Simulation summary

We ran r²SCAN+rVV10 on a fully strained (unrelaxed in-plane) epitaxial Mo layer on Re(0001) (remark: this method missed its lab check on wetting) and found that its per-atom energy of deposited monolayer 1 relative to the unstrained bulk metal (negative if the film wets the substrate) is 0.30 eV, its energy cost per atom of growing monolayer 2 from strain-free bulk metal is 0.36 eV, its energy cost per atom of growing monolayer 3 from strain-free bulk metal is 0.40 eV, its change in surface energy on adding the first monolayer, relative to the bulk metal is 0.74 J/m2, its adsorption energy per atom of the first monolayer, free-atom reference (positive = exothermic) is 5.68 eV and its energy per atom to bury the first monolayer beneath the top substrate layer is 0.29 eV.